{"compound": "Sr₂BiTaO₆", "space_group": "Pmm2, no. 25", "method": "rev-vdW-DF2", "remark": "doubtful", "hole effective mass (harmonic mean over directions) [m_0]": 1.160}
{"compound": "ScAlO₃ (scandium aluminate)", "space_group": "R3c, no. 161", "method": "PBEsol", "hole effective mass (harmonic mean over directions) [m_0]": 1.088, "arithmetic mean of the Voigt and Reuss shear moduli [GPa]": 103.3, "E_VRH [GPa]": 262.3, "elastic stiffness c11 [GPa]": 383.4, "elastic stiffness c12 [GPa]": 178.1, "measured": "ScAlO3 (perovskite, Pnma): shear modulus 140 GPa (isotropic aggregate value)"}
{"compound": "CdZn₅O₆", "space_group": "Cm, no. 8", "system": "biaxially strained by +2.4% in the (100) plane, cell otherwise fixed", "method": "PBE", "hole effective mass (harmonic mean over directions) [m_0]": 0.277, "mean in-plane stress σ∥ (positive = tensile) [GPa]": 5.798}
{"compound": "Pb2Hg3Se5", "space_group": "I-4m2", "method": "LDA", "remark": "doubtful", "hole effective mass (harmonic mean over directions) [m_0]": 0.522}
{"compound": "InI", "space_group": "Cmcm", "system": "-0.8% uniaxial strain along [010]", "method": "rev-vdW-DF2", "remark": "doubtful", "hole effective mass (harmonic mean over directions) [m_0]": 0.268}
{"compound": "Sc6InN7", "space_group": "Immm", "method": "PBE", "hole effective mass (harmonic mean over directions) [m_0]": 0.402}
{"compound": "Ga₁₀P₈SbAs", "space_group": "Pm, no. 6", "method": "PBE+D3", "hole effective mass (harmonic mean over directions) [m_0]": 0.189}
{"compound": "HfTiBr5Cl3", "space_group": "P1", "system": "-3% biaxial strain in the (001) plane", "method": "PBE+D3(BJ)", "remark": "doubtful", "hole effective mass (harmonic mean over directions) [m_0]": 1.338}
{"compound": "MoSSe", "space_group": "P-6m2, no. 187", "system": "(0001) plane strained biaxially by -0.75%", "method": "LDA", "hole effective mass (harmonic mean over directions) [m_0]": 0.869, "elastic strain energy [meV per atom]": 1.816, "mean in-plane stress σ∥ (positive = tensile) [GPa]": -2.047}
{"compound": "Pb₃HfTi₂O₉", "space_group": "P4/mmm, no. 123", "method": "r2SCAN", "hole effective mass (harmonic mean over directions) [m_0]": 0.454}
{"compound": "Cs₂HfS₃", "space_group": "P2₁/m, no. 11", "system": "under uniaxial strain of -2.25% in the [001] direction, other dimensions fixed", "method": "GLLB-SC", "remark": "doubtful", "hole effective mass (harmonic mean over directions) [m_0]": 0.960}
{"compound": "CaMg₃O₈", "space_group": "R-3, no. 148", "method": "LDA", "hole effective mass (harmonic mean over directions) [m_0]": 1.570}
{"compound": "CaZn₂P₂", "space_group": "P-3m1, no. 164", "system": "(0001) plane strained biaxially by -2%", "method": "PBEsol", "hole effective mass (harmonic mean over directions) [m_0]": 0.220, "elastic strain energy [meV per atom]": 9.311, "mean in-plane stress σ∥ (positive = tensile) [GPa]": -4.011}
{"compound": "nitratine (sodium nitrate)", "method": "r2SCAN", "remark": "doubtful", "hole effective mass (harmonic mean over directions) [m_0]": 6.869}
{"compound": "hexagonal lanthanum oxide", "space_group": "P-3m1, no. 164", "method": "PBE", "remark": "doubtful", "hole effective mass (harmonic mean over directions) [m_0]": 1.872}
{"compound": "InGaSTe", "space_group": "Pm, no. 6", "system": "biaxially strained by +2.4% in the (001) plane, cell otherwise fixed", "method": "PBE", "remark": "doubtful", "hole effective mass (harmonic mean over directions) [m_0]": 1.415}
{"compound": "GaAlP₂", "space_group": "P3m1, no. 156", "system": "uniaxially strained by +1.6% along [0001]", "method": "r2SCAN", "hole effective mass (harmonic mean over directions) [m_0]": 0.335}
{"compound": "GeSc₂Se₂Te₂", "space_group": "I-4m2, no. 119", "method": "r2SCAN", "hole effective mass (harmonic mean over directions) [m_0]": 0.407}
{"compound": "HfZrO₄ (HZO)", "space_group": "Pmma, no. 51", "method": "PBEsol", "hole effective mass (harmonic mean over directions) [m_0]": 2.574}
{"compound": "BaCdF₄", "space_group": "R-3m, no. 166", "method": "rev-vdW-DF2", "remark": "doubtful", "hole effective mass (harmonic mean over directions) [m_0]": 5.491}
{"compound": "hexagonal diamond (carbon)", "system": "(0001) plane strained biaxially by +1%", "method": "LDA", "hole effective mass (harmonic mean over directions) [m_0]": 0.455, "measured": "unstrained C (diamond, Fd-3m): hole mass 1.1 m_e (300 K)"}
{"compound": "orthorhombic Ag2SO4", "space_group": "Fddd", "method": "PBEsol", "hole effective mass (harmonic mean over directions) [m_0]": 1.169}
{"compound": "Li₂TaNbO₆", "space_group": "R3, no. 146", "system": "+1.5% [1-100]/[11-20] shear strain", "method": "PBEsol", "hole effective mass (harmonic mean over directions) [m_0]": 2.012, "elastic strain energy [meV per atom]": 0.572, "shear stress [GPa]": 1.215}
{"compound": "Cu₂InAlO₄", "space_group": "P2/m, no. 10", "system": "(001) plane strained biaxially by -1.6%", "method": "PBE", "hole effective mass (harmonic mean over directions) [m_0]": 1.131, "elastic strain energy [meV per atom]": 5.192, "mean in-plane stress σ∥ (positive = tensile) [GPa]": -4.123}